Calculated properties

r2SCAN run on LaPO in P21/m finished: heat of formation = -2.51 eV per atom
r2SCANh run on NaAg15Cd8Si8S32 in P1 finished: heat of formation = -0.64 eV per atom